First-principles data

Sb in Cu at 370 °C and −1.5 GPa | GGA-PBEsol (remark: positive pressure is hydrostatic tension) | binding energy of the vacancy–solute complex: 0.483 eV | jump attempt frequency: 3.22 THz
Sb impurity in Ir at 745 °C and −0.3 GPa | LDA (remark: positive pressure is hydrostatic tension) | binding energy of the vacancy–solute complex: 0.523 eV | solute relaxation volume: 4.91 Å^3 | jump attempt frequency: 2.29 THz | log base 10 of the solute diffusivity in square centimeters per second: -20.28